Calculated properties

Compound & Space group & System & Functional & Ti-Al bond length (most elongated bond of this type) under a tensile strain of 27.5% [Å] \\
\hline
Ti₂AlC & P6₃/mmc, #194 & MAX phase, uniaxial tension along [0001], all other stress components relaxed & r²SCAN & 3.580 \\